[r2SCAN meta-GGA] KTbP4O12 in P21: modulus of elasticity in shear = 40.6 GPa, Young's modulus = 98.0 GPa, Poisson ratio (ν) = 0.21, ρ = 3.59 g/cm³, inverse volume compressibility = 54.8 GPa, universal elastic anisotropy index = 0.34
[r2SCAN meta-GGA] NbPdPt₆ in Fmmm, No. 69: Fermi-level DOS including spin-orbit effects = 0.63 per eV per atom
[r2SCAN meta-GGA] KSbF4 in Pmmn: formation energy per atom = -2.74 eV atom⁻¹
[r2SCAN meta-GGA] Ba₂RhO₅ in Pnma, No. 62: formation energy per atom = -1.94 eV atom⁻¹
[r²SCAN+rVV10 shifted to the HSE06 gap] Cs₂NpBr₄F₂ in C2/m, No. 12: photon energy at which the direct absorption coefficient reaches 1 μm⁻¹ = 3.33 eV, calculated offset of the absorption onset above the band gap = 0.16 eV, photon energy at which the direct absorption coefficient reaches 10 μm⁻¹ = 5.62 eV, α_direct at λ = 589 nm = 0.00 per μm, η_max of an ideal 0.5 μm thick solar cell (direct transitions only) = 0.5 %
[r2SCAN meta-GGA] Hf₂ZrSb in Cmcm, No. 63: σ_abs/V for a small spherical nanoparticle in water at λ = 400–700 nm = 15 μm²/μm³, σ_abs/V for a small spherical nanoparticle in water at λ = 700–1350 nm = 4.0 μm²/μm³
[r2SCAN meta-GGA] SrIr₂Ge₂ in I4/mmm, No. 139: number of electrons in occupied 5d states per Ir atom = 8.2, band center ε_5d − E_F of occupied Ir states = -3.23 eV, number of electrons in occupied 4s states per Ge atom = 1.5, band center ε_4s − E_F of occupied Ge states = -9.46 eV, number of electrons in occupied 4p states per Ge atom = 3.0, band center ε_4p − E_F of occupied Ge states = -4.05 eV
[r²SCAN+rVV10] Y₄PtTe₂S in P2/m, No. 10: number of electrons in occupied 4d states per Y atom = 2.1, band center ε_4d − E_F of occupied Y states = -3.05 eV, number of electrons in occupied 5d states per Pt atom = 8.9, band center ε_5d − E_F of occupied Pt states = -3.80 eV, number of electrons in occupied 5s states per Te atom = 1.6, band center ε_5s − E_F of occupied Te states = -12.30 eV